crystal & symmetry & system & method & remark & result \\
\hline
gas-phase ligand exchange Mo(N(CH3)2)4 + Al(CH3)2Cl → Mo(N(CH3)2)3Cl + Al(N(CH3)2)(CH3)2 & - & - & collision-limit rate theory on r²SCAN-D4//ωB97X-D3(BJ) & not checked against measurements; no saddle was found, and the real rate may be far lower & log10 of an upper bound on the high-pressure-limit rate coefficient in cm³ molecule⁻¹ s⁻¹ at 100 °C -10.3; log10 of an upper bound on the high-pressure-limit rate coefficient in cm³ molecule⁻¹ s⁻¹ at 200 °C -10.1; log10 of an upper bound on the high-pressure-limit rate coefficient in cm³ molecule⁻¹ s⁻¹ at 300 °C -9.9; log10 of an upper bound on the high-pressure-limit rate coefficient in cm³ molecule⁻¹ s⁻¹ at 400 °C -9.8 \\
nickel monoaluminide (NiAl) & Pm$\bar{3}$m, No. 221 & one N atom captured by the Al monovacancy, N coordinated by 2 Ni and 3 Al, one Ni atom displaced from its own site onto the Al sublattice & r2SCAN meta-GGA & rough, from a coarse k-mesh & Ω$_{rel}$ -1.6 Å^3 \\